Computed values

| Crystal | Symmetry | System | Method | Result |
|---|---|---|---|---|
| Co3AuSb12 (cobalt gold antimonide) | R-3 | neutral Co antisite on the Sb site (Co(Sb)) (next to 1 Au, 1 Co and 2 Sb), 32-atom cell | r²SCAN | average nearest-neighbor outward relaxation at the defect site -0.122 Å; largest atomic shift in the host crystal 0.254 Å |
| V6WGe (vanadium tungsten germanide) | Amm2 | neutral Ge antisite on the vanadium site (Ge(V)) (site 1 of 4), 32-atom cell | HISS | density of states within about 0.4 eV of the Fermi energy 0.416 states/eV per atom |